Calculated properties

Within RPBE//rev-vdW-DF2, the reaction SiClI3* → SiI3* + Cl* on Si-terminated NiSi2(111) (remark: a lower path, on which other bonds change too, may exist) is found to have an energy of the transition state relative to the gas-phase reactant of 1.05 eV. Within optB88-vdW//rev-vdW-DF2, H loss from SiHCl3* to give SiCl3* and H* on the Si-terminated (111) facet of CoSi2 already carrying 9.0 Cl adatoms per nm² (1.12 nm² cell) (remark: the same calculation in rev-vdW-DF2 missed its lab check on clean surfaces' barriers; the barrier may be too high, as the path starts above the reactants' lowest state; the surface itself rearranges; the layer rearranges into a higher form than its reference, and a lower one may exist; may include a further rebuilding of the surface) is found to have an energy of the transition state relative to the gas-phase reactant of 2.30 eV and an energy of the transition state less that on the clean surface, both relative to the gas of 2.10 eV. Within RPBE//rev-vdW-DF2, the reaction Rh(cod)(Cp)* → Rh(cyclo[CH2CH2CHCHCH2CHCHCH])(Cp)* + H* on Rh(111) precovered with 10.2 H per nm² (1.57 nm² cell, cod: 1,5-cyclooctadiene) (remark: any barrier to entering the layer is left out) is found to have an energy of the transition state relative to the gas-phase reactant of 1.11 eV. Within RPBE//rev-vdW-DF2, surface decomposition of TiBr4* to TiBr3* + Br* on the Si termination of TiSi2(111) in the C54 phase is found to have an energy of the transition state relative to the gas-phase reactant of 0.68 eV.